DFT results

When the point defect V_C^0 in discandium carbide (Sc2C) in R-3m (36 atoms per supercell) is calculated with hybrid DFT (HSE06) (remark: doubtful: the average over energy may be far from the value at the Fermi level itself, and can even change the other way), the density of states within about 0.4 eV of the Fermi level is 0.363 states/eV per atom.
We ran r²SCAN+D3(BJ) on PdNb2S4Se2 in C2/m and found that its density of states within about 0.4 eV of the Fermi level is 0.156 states/eV per atom.